Computed values

hybrid DFT (HSE06) predicts that a Ge atom (bonded to 2 Si at 2.41 to 2.42 Å and 2 Ge at 2.58 to 2.81 Å; 2.0 Å from the defect's centre; 2.1 Å into the Si0.5Ge0.5 from the interface) at a Ge vacancy (charge -1; spin moment 1 μB; 0.7 Å into the Si0.5Ge0.5 from the interface) in a stack of pseudomorphic Si0.5Ge0.5 on Si(001) (remark: one small model of the interface; includes a wider rearrangement of the stack; atoms move off their sites) has an IAO atomic charge of germanium in the electronic ground state of -0.02 e.